First-principles data

Within HSE06-D3(BJ)//r²SCAN+rVV10, the reaction Hf(CNCH3)2* + 4 Cl* → Hf vacancy + HfCl4(CNCH3)2(g) at a top Hf atom (originally bonded to 4 O and 3 Cl) on chlorinated monoclinic HfO2(-111), with 9.2 Cl per nm² (1.31 nm² cell) (remark: not checked against measurements; a state may be metastable; includes the strain of a crowded layer; may include a rearrangement of the surface) is found to have a desorption energy of the etch product of 2.53 eV.
The reaction CuCl(py)2* + H* (on O) → Cu vacancy holding 1 H + CuCl(py)2(g) (py = pyridine) at a top Cu atom (originally bonded to 1 O) on clean (111) surface of Cu2O (1.24 nm² surface cell) was studied in r²SCAN+rVV10 (remark: not checked against measurements; another spin state is close in energy; crowded by its periodic images; its electronic state is in doubt), where its desorption energy of the etch product equals 3.75 eV.
Within rev-vdW-DF2//r²SCAN+rVV10, the reaction Sc(PEt3)* + 3 F* → Sc vacancy + ScF3(PEt3)(g) at a top Sc atom (originally bonded to 5 F) on ScF3(100) slab at its fivefold-coordinated site (1.62 nm² surface cell) (remark: not checked against measurements; includes a rearrangement of the surface; the vacancy's form may be peculiar to r2SCAN+rVV10) is found to have a desorption energy of the etch product of 5.22 eV.
The reaction HfCl* + 3 F* → Hf vacancy + HfF3Cl(g) at a top Hf atom (originally bonded to 6 F; already out on the surface, 6.3 Å from its lattice site) on surface-fluorinated monoclinic HfO2(-111) (F coverage: 18.3 atoms/nm²) (reconstructed surface, 1.31 nm² cell) was studied in ωB97M-V//r²SCAN+rVV10 (remark: not checked against measurements; the surface has many rebuilt forms, and lower ones may exist; the surface is metastable, as it has a lower form), where its desorption energy of the etch product equals 2.57 eV.
Within rev-vdW-DF2//r²SCAN+rVV10, the reaction Zr(CH3COO)3* + F* → ZrF(CH3COO)3(g) at the added Zr atom (originally bonded to 6 F) on β-ZrF4(100) bearing one additional ZrF4 unit (1.54 nm² surface cell) (remark: not checked against measurements; crowded by its periodic images) is found to have a desorption energy of the etch product of 2.88 eV.
Within HSE06-D3(BJ)//r²SCAN+rVV10, the reaction Pb(NMe2)* + F* → Pb vacancy + PbF(NMe2)(g) at a top Pb atom (originally bonded to 7 F) on β-PbF2(111) (1.35 nm² cell) (remark: not checked against measurements; may include a rearrangement of the surface; the vacancy's form may be peculiar to r2SCAN+rVV10) is found to have a desorption energy of the etch product of 2.35 eV.
Within HSE06-D3(BJ)//r²SCAN+rVV10, the reaction Sr(PMe3)* + 2 F* → Sr vacancy + SrF2(PMe3)(g) at a top Sr atom (originally bonded to 7 F) on SrF2(111) (1.29 nm² surface cell) (remark: not checked against measurements) is found to have a desorption energy of the etch product of 6.56 eV.
The reaction Hf(OH)3* + F* → Hf vacancy + HfF(OH)3(g) at a top Hf atom (originally bonded to 6 F) on HfF4(100) (1.52 nm² surface cell) was studied in HSE06-D3(BJ)//r²SCAN+rVV10 (remark: not checked against measurements), where its desorption energy of the etch product equals 4.03 eV.
The reaction Sn(acnac)2* + 2 F* → Sn vacancy + SnF2(acnac)2(g) (acnac = 4-iminopent-2-en-2-olate) at a top Sn atom (originally bonded to 5 O and 1 F) on fluorinated rutile SnO2(110), with 9.3 F per nm² (1.29 nm² cell) was studied in rev-vdW-DF2//r²SCAN+rVV10 (remark: not checked against measurements; a state may be metastable; crowded by its periodic images; sensitive to the slab's thickness), where its desorption energy of the etch product equals 3.29 eV.
Within ωB97M-V//r²SCAN+rVV10, the reaction Ga(NMe3)2* + 3 F* → Ga vacancy + GaF3(NMe3)2(g) at a top Ga atom (originally bonded to 5 F) on GaF3(01-12) slab at its fivefold-coordinated site (2.01 nm² surface cell) (remark: not checked against measurements; a state may be metastable) is found to have a desorption energy of the etch product of 2.83 eV.
The reaction Hf(NMe2)2* + 2 F* → Hf vacancy + HfF2(NMe2)2(g) at a top Hf atom (originally bonded to 6 F) on amorphous HfOF2 (1.39 nm² cell) was studied in rev-vdW-DF2//r²SCAN+rVV10 (remark: not checked against measurements; one site of one small amorphous model), where its desorption energy of the etch product equals 2.83 eV.
Within r²SCAN+rVV10, the reaction Sn(tfac)* + 3 F* → Sn vacancy + SnF3(tfac)(g) (tfac = trifluoroacetylacetonate) at a top Sn atom (originally bonded to 6 F) on SnF4(001) (1.65 nm² surface cell) (remark: not checked against measurements) is found to have a desorption energy of the etch product of 4.51 eV.
Within rev-vdW-DF2//r²SCAN+rVV10, the reaction Si(OiPr)4* + 4 H* (on O) → Si vacancy holding 4 H + Si(OiPr)4(g) at a top Si atom (originally bonded to 4 O) on a-SiO2 with 1.4 free OH/nm² (1.45 nm² surface cell) (remark: not checked against measurements; a state may be metastable; another Si also takes a fifth neighbour, which the equation doesn't show; one patch of a glass that a learned potential made; the site is in a strained three-membered ring; the surface is metastable, as it has a lower form) is found to have a desorption energy of the etch product of 1.16 eV.
The reaction Ag(C2H5)* → Ag vacancy + Ag(C2H5)(g) at a top Ag atom (originally bonded to 4 Cl) on AgCl(100) (1.81 nm² surface cell) was studied in r²SCAN+rVV10 (remark: not checked against measurements; a state may be metastable; the whole slab distorted, so it may not be the real surface), where its desorption energy of the etch product equals 2.60 eV.
The reaction Cu(NH3)* + Cl* → Cu vacancy + CuCl(NH3)(g) at a top Cu atom (originally bonded to 3 Cl) on CuCl(110) (1.60 nm² surface cell) was studied in ωB97M-V//r²SCAN+rVV10 (remark: not checked against measurements; the whole slab distorted, so it may not be the real surface), where its desorption energy of the etch product equals 1.76 eV.
The reaction Ni(PEt3)2* + 2 Cl* → NiCl2(PEt3)2(g) at the added Ni atom (originally bonded to 4 Cl) on NiCl2 (10-14) with one NiCl2 unit added (1.44 nm² surface cell) was studied in HSE06-D3(BJ)//r²SCAN+rVV10 (remark: not checked against measurements; another spin state is close in energy), where its desorption energy of the etch product equals 1.97 eV.